First-principles data

compound, symmetry, theory, ρ [g/cm3], ΔE vs. competing phases [meV/atom], atomisation energy per atom [eV atom⁻¹]
Hg1 S1 Se3 Zn3, Cm, r2SCAN+rVV10, 5.99, 28, 2.81